DFT results

glassy InGaZnO$_4$, O atom (of a hydroxyl; neighbours Ga at 1.98 Å (which has 5 O), In at 2.20 Å (6 O), Zn at 2.30 Å (5 O); H at 0.969 Å; 0.97 Å from the defect) at interstitial H (charge +1; as a hydroxyl; nearest metals Zn at 2.5 Å, Ga at 2.5 Å, In at 2.6 Å, Zn at 2.6 Å and In at 2.9 Å)
functional: r²SCAN
remark: not checked against measurements; a learned potential made the glass; includes a lasting rearrangement of the glass; without the cell's charged background, about 0.2 eV higher per unit of positive charge; with the core hole its sign may differ
O 1s BE shift (initial state only) vs. mean O BE of the defect-free film: 1.03 eV
initial-state chemical shift of the O 1s XPS binding energy from the same atom's defect-free value: 1.20 eV